First-principles data

formula	symmetry	system	functional	remark	result
ZrTe₅	No. 63	-	LDA	-	volume per atom 32 A^3/atom
NbV₂Si₆(001) slab	No. 21	film thickness 6.4 Å	PBEsol	-	specific surface energy 2.5 J/m2
tarbuttite (HZn₂PO₅)	-	point defect Cu_Zn (site 1 of 2), on 1 of 8 sublattice sites	PBEsol+U	-	net spin magnetization integrated over the cell 1 μB; largest atomic spin magnetic moment 0.693 μB
ordered Hf₀.₇₅Zr₀.₂₅O₂	No. 25	point defect V_Hf⁰ (site 1 of 2), 24 atoms/cell	PBEsol	doubtful	net spin magnetization integrated over the cell 1.923 μB